DFT results

According to DFT (LDA), Pb(S) (q = 0) in MgPb₂S₂Se [P3̄m1, trigonal] (24-atom cell, from the pure elements) (remark: doubtful: it includes the strain energy of another functional's geometry) has a defect formation energy of 3.4 eV.